Calculated properties

Calculations on orthorhombic ZrFe2GeC [Cmcm, no. 63] with r2SCAN meta-GGA yield a free-carrier plasma frequency of 1.99 eV, a Fermi-surface rms average of vF of 2.68 ×10⁵ m/s, an interconnect figure of merit ρλ of 35.0 ×10⁻¹⁶ Ω m², a smallest principal plasma frequency of 1.87 eV, an ωp,max of 2.11 eV and a product of bulk resistivity and mean free path (ρ0λ) along the optimal axis of 30.3 ×10⁻¹⁶ Ω m².